Calculated properties

formula & system & method & remark & ¹⁷O quadrupolar coupling constant C_Q [MHz] \\
\hline
amorphous form of InGaZnO4 & O atom (bonded to 3 In and 1 Zn; 2.95 Å from the defect) at an O vacancy holding one H (charge -1; as H on metal; the missing O was bonded to 1 In, 1 Ga and 1 Zn; nearest metals Zn at 2.0 Å, In at 2.1 Å, Ga at 2.2 Å, Ga at 2.6 Å and Ga at 2.9 Å) & HSE06 on r²SCAN geometries & such values missed their lab check; a learned potential made the glass; it may ionize in a larger cell; metals trap two of the electrons, and in HSE06 such forms are almost never as stable as charge +1; the sign means little, as η is near 1 & -2.53 \\